rVV10 run on HfTiSe3S [C2, no. 5] finished: VRH shear modulus G = 22.36 GPa, VRH-averaged elastic modulus E = 55.68 GPa, ω_max(Γ) of the simulation cell = 305.8 1/cm, mixing enthalpy with respect to C2/c HfTiS4 and C2/c HfTiSe4 = 3.877 meV atom⁻¹, ν (Hill average) = 0.245
PET-OMat-S (machine-learned potential) run on ZnHg2SSe2 [Cmc21, no. 36] finished: bulk modulus K = 49 GPa
r2SCAN-L run on C40 VSi2 finished: density of states within about 0.4 eV of the Fermi energy = 0.460 states/eV per atom
DFT (LDA) run on GaB2Sb3 [P3m1, no. 156] (remark: doubtful: it includes the strain energy of another functional's geometry) finished: formation energy = 0.35 eV/atom
DFT-r2SCAN run on La3YS8 [P1, no. 1] finished: transverse wave speed cT in a polycrystalline solid = 2.324 km/s, Debye temperature from elastic constants = 263.5 K
DFT (LDA) run on laitakarite (Bi4Se2S), P = 1.5 GPa finished: density of states within about 0.2 eV of the Fermi energy = 0.105 states/eV per atom
SOGGA run on Sr3Ca5As4 [C2, no. 5] finished: computed bandgap energy = 0.00 eV
DFT-r2SCAN run on Zn2SiO4 [I-42d] finished: frequency of the lowest Γ-point optical mode (negative values denote imaginary frequencies) = 103.6 1/cm, average lattice thermal conductivity at 300 K = 10.41 W/(m K), basal-plane (⊥ c) lattice thermal conductivity at T = 300 K = 10.08 W/(m K), c-axis lattice thermal conductivity at 300 K = 11.06 W/(m K), directionally averaged lattice thermal conductivity at 300 K without isotope scattering = 10.67 W/(m K)